First-principles data

Calculations on a substitutional titanium impurity at the cobalt site in FeSi-type CoSi (site fraction 1/16) with DFT-r2SCAN (remark: doubtful: the moment doesn't fit the electron count, so bands are partly filled on this k-mesh) yield a total spin magnetic moment of the cell of 3.445 μ_B and a largest local spin magnetic moment μ_spin of 0.723 μ_B.